## SnTiS<sub>4</sub>, slab cut parallel to the (110) plane, about 8 Å thick, orientation given in the ordered crystal's axes, with selenium in place of the outermost sulfur
LDA results
calculated direct band gap: 0.517 eV